Q: What does rev-vdW-DF2 give for the reaction Rh(EtCp)(cod)* → Rh(EtCp)* + cod* on Rh(111) precovered with 5.7 CO per nm² (1.57 nm² cell, cod: 1,5-cyclooctadiene) (remark: the barrier may be too high, as the path starts above the reactants' lowest state; DFT didn't follow the whole path)?
A: The Rh-C distance in the transition state (breaking bond) is 2.25 Å, the magnitude of the transition state's imaginary frequency (rigid slab) is 165 cm-1, the net Bader charge on the adsorbate in the transition state is 0.75 e and the zero-point correction to the forward barrier is -0.10 eV.